Within r2SCAN+rVV10, a random alloy of Bi3.571Sb0.429GeTe7 [P-3m1] is found to have a volume of 33.4 Å3/atom. Within r2SCAN+rVV10, Ca2Cu3 [P-3m1] is found to have a volume of 23.3 Å3/atom.